We ran HSE06 on TaV2Ga in P4/mmm and found that its formation energy is -0.18 eV per atom.